Simulation summary

[PBEsol] ZrGeO4 (Cmmm): hole effective mass (harmonic mean over directions) = 1.691 m0, G_H = 107.0 GPa, aggregate Young's modulus Y (VRH) = 275.9 GPa, ν_H = 0.289, v_L (polycrystal) = 7.978 km s⁻¹
[r²SCAN] RbLi2F3 (I4/mmm) (remark: doubtful): hole effective mass (harmonic mean over directions) = 2.307 m0
[rev-vdW-DF2] Mg2Ga2Se5 (#164): hole effective mass (harmonic mean over directions) = 0.416 m0, G_H = 20.13 GPa, aggregate Young's modulus Y (VRH) = 51.46 GPa, elastic constant C11 = 86.43 GPa, elastic constant C12 = 34.00 GPa
[PBEsol] TlGaAl3As5 (Imm2): hole effective mass (harmonic mean over directions) = 0.109 m0, G_H = 35.04 GPa, aggregate Young's modulus Y (VRH) = 89.25 GPa, ν_H = 0.274, v_L (polycrystal) = 4.729 km s⁻¹
[r²SCAN] MgLuAlO4 (#74) (remark: doubtful): hole effective mass (harmonic mean over directions) = 1.906 m0
[PBEsol] ordered Cd0.8Hg0.2S (#119): hole effective mass (harmonic mean over directions) = 0.216 m0, G_H = 17.28 GPa, aggregate Young's modulus Y (VRH) = 47.38 GPa, elastic constant C11 = 90.55 GPa, elastic constant C12 = 38.55 GPa
[PBEsol] Al4SnO8 (#12): hole effective mass (harmonic mean over directions) = 3.731 m0, G_H = 87.31 GPa, aggregate Young's modulus Y (VRH) = 223.2 GPa, highest Gamma-point phonon wavenumber of the calculated cell = 842.8 cm⁻¹, ν_H = 0.278, v_L (polycrystal) = 8.162 km s⁻¹
[PBEsol+U] SrGeTa2O8 (#12) (remark: doubtful): hole effective mass (harmonic mean over directions) = 1.998 m0
[MS0] ZrSnS2Se2 (Imm2): hole effective mass (harmonic mean over directions) = 0.370 m0
[r²SCAN] Rb4HgSb2 (R-3m) (remark: doubtful): hole effective mass (harmonic mean over directions) = 1.993 m0
[r²SCAN] ordered Ba0.5Ca0.5As (#187) (remark: doubtful: the gap is so narrow that the bands may be inverted): hole effective mass (harmonic mean over directions) = 0.685 m0
[mTASK] CdAt2 (I-42d): hole effective mass (harmonic mean over directions) = 0.754 m0
[r²SCAN] NaLi2BiI6 (#146): hole effective mass (harmonic mean over directions) = 1.479 m0
[r²SCAN] Sr2RuH6 (#225) (remark: doubtful): hole effective mass (harmonic mean over directions) = 6.198 m0
[HSE06] Li3Cl2At (#44) (remark: doubtful): hole effective mass (harmonic mean over directions) = 0.776 m0
[LMBJ] BeZnSn2As4 (#121): hole effective mass (harmonic mean over directions) = 0.164 m0
[PBEsol] CsLiSO4 (#216) (remark: doubtful): hole effective mass (harmonic mean over directions) = 2.802 m0
[r²SCAN] Sr2Ca2Bi2S (#139): hole effective mass (harmonic mean over directions) = 0.281 m0
[GAM] Na3Li2InO4 (C2): hole effective mass (harmonic mean over directions) = 1.813 m0
[vdW-DF2] VNO5 (#129): hole effective mass (harmonic mean over directions) = 2.150 m0
[r2SCAN+D3(BJ)] Lu2NbPO8 (#111) (remark: doubtful): hole effective mass (harmonic mean over directions) = 2.471 m0
[r²SCAN] MgZrIrGa (F-43m): hole effective mass (harmonic mean over directions) = 0.528 m0
[r²SCAN] Sb2SiO5 (#36) (remark: doubtful: it relaxed to a cell whose proportions differ from the given one's by over 8%): hole effective mass (harmonic mean over directions) = 2.919 m0
[r²SCAN] Sc6InN7 (#139): hole effective mass (harmonic mean over directions) = 0.387 m0